Computed values

With r²SCAN, we obtain for Co$_4$Fe$_3$ (R-3m, No. 166) a near-Fermi-level density of states (DOS, window half-width ≈ 0.4 eV) of 0.468 states/eV per atom, a DOS spin polarization near E$_F$ of -47.07 % and a maximum local spin moment of 2.926 μB.
Calculations on a Re-on-Nb substitution (site 1 of 2) in NbSe$_2$ (P6$_3$/mmc, No. 194) (substituted fraction x = 1/12) with GFN1-xTB (tight binding) (remark: doubtful: it relaxed to a cell whose proportions differ from the given one's by over 8%) yield a near-Fermi-level density of states (DOS, window half-width ≈ 0.4 eV) of 0.958 states/eV per atom.
With GGA-PBEsol, we obtain for a P-on-Se substitution (3-fold site) in Rh$_6$LaSe$_8$ (R-3, No. 148) (substituted fraction x = 1/16) a near-Fermi-level density of states (DOS, window half-width ≈ 0.4 eV) of 0.477 states/eV per atom.
Calculations on Pt substituting for Cu in B2 PdCu (Pm-3m) (12.5% Pt) with HSE yield a near-Fermi-level density of states (DOS, window half-width ≈ 0.4 eV) of 0.438 states/eV per atom.
With r²SCAN, we obtain for W$_2$MgO$_6$ (Pmn2$_1$, No. 31) a near-Fermi-level density of states (DOS, window half-width ≈ 0.4 eV) of 0.333 states/eV per atom.
With HSE, we obtain for a Mg-on-Ag substitution in Zn$_3$AgLa$_4$ (P4/mmm, No. 123) (substituted fraction x = 1/4) a near-Fermi-level density of states (DOS, window half-width ≈ 0.4 eV) of 0.789 states/eV per atom.
With HSE, we obtain for Ag$_6$BaP$_2$ (P4/mmm, No. 123) a near-Fermi-level density of states (DOS, window half-width ≈ 0.4 eV) of 0.173 states/eV per atom.
With HSE12s, we obtain for the neutral La self-interstitial in La$_6$Ge$_2$Te$_3$S (P-1, No. 2) (36-atom simulation cell) a near-Fermi-level density of states (DOS, window half-width ≈ 0.4 eV) of 0.370 states/eV per atom.
Calculations on neutral O in an interstitial position in Pd$_9$ZrSb$_2$ (P4/mmm, No. 123) (24-atom simulation cell) with LAK yield a near-Fermi-level density of states (DOS, window half-width ≈ 0.4 eV) of 0.408 states/eV per atom.
With MS-PBEl, we obtain for Ga$_6$RhIr$_2$ (P-3m1, No. 164) a near-Fermi-level density of states (DOS, window half-width ≈ 0.4 eV) of 0.414 states/eV per atom.
Calculations on RuCoNi2Al4 (P4/mmm) with GAM yield a near-Fermi-level density of states (DOS, window half-width ≈ 0.4 eV) of 0.391 states/eV per atom, a DOS spin polarization near E$_F$ of -3.81 % and a maximum local spin moment of 0.829 μB.
Calculations on φ-In$_2$Ag with OFR2 yield a near-Fermi-level density of states (DOS, window half-width ≈ 0.4 eV) of 0.400 states/eV per atom.
Calculations on AlCu$_4$ (P2$_1$3, No. 198) with BEEF-vdW yield a near-Fermi-level density of states (DOS, window half-width ≈ 0.4 eV) of 0.273 states/eV per atom.
With GGA-PBEsol, we obtain for an Al-on-Ga substitution in Ga$_2$Sc$_5$Te (Fmmm, No. 69) (substituted fraction x = 1/8) a near-Fermi-level density of states (DOS, window half-width ≈ 0.4 eV) of 1.172 states/eV per atom.
With BEEF-vdW, we obtain for a neutral missing Mo atom (site 2 of 2) in TaMo$_2$VS$_8$ (Pmm2, No. 25) (24-atom simulation cell) (remark: doubtful: the cell, or its vacuum, may be too small for this result) a near-Fermi-level density of states (DOS, window half-width ≈ 0.4 eV) of 0.403 states/eV per atom.
With GGA-PBEsol, we obtain for a neutral Rh-on-Al antisite (site 5 of 6) in Ir3RhAl6 (P3m1) (30-atom cell) a near-Fermi-level density of states (DOS, window half-width ≈ 0.4 eV) of 0.490 states/eV per atom.
With GGA-PBEsol, we obtain for a Ti-on-Si substitution in TaSi$_2$ (P3$_2$12, No. 153) (substituted fraction x = 1/18) a near-Fermi-level density of states (DOS, window half-width ≈ 0.4 eV) of 0.338 states/eV per atom.
Calculations on a neutral missing Cu atom in Sn$_2$CuSeS$_3$ (R-3m, No. 166) (28-atom simulation cell) with GGA-PBEsol yield a near-Fermi-level density of states (DOS, window half-width ≈ 0.4 eV) of 0.317 states/eV per atom.
Calculations on Ru substituting for Ir in IrGaAl4 (Fddd) (1 in 4) with optB86b-vdW yield a near-Fermi-level density of states (DOS, window half-width ≈ 0.4 eV) of 0.343 states/eV per atom.
Calculations on a neutral missing Pd atom (8-fold site) in Pd$_3$ScCa$_2$As$_4$ (P-4m2, No. 115) (40-atom simulation cell) with GGA-PBEsol yield a near-Fermi-level density of states (DOS, window half-width ≈ 0.4 eV) of 0.401 states/eV per atom.
Calculations on Ti$_6$NO (P-31c, No. 163) with r²SCAN yield a near-Fermi-level density of states (DOS, window half-width ≈ 0.4 eV) of 0.603 states/eV per atom.
Calculations on In$_3$Ni$_3$Mg$_2$ (P6$_3$/mcm, No. 193) with DFT-LDA yield a near-Fermi-level density of states (DOS, window half-width ≈ 0.4 eV) of 0.383 states/eV per atom.
Calculations on ZrPt7Ge2 (Fmmm) with r²SCAN yield a near-Fermi-level density of states (DOS, window half-width ≈ 0.4 eV) of 0.259 states/eV per atom.
Calculations on Lu substituting for Cr (3-fold site) in Cr23C6 (Fm-3m) (1 in 23) with r²SCAN yield a near-Fermi-level density of states (DOS, window half-width ≈ 0.4 eV) of 0.753 states/eV per atom.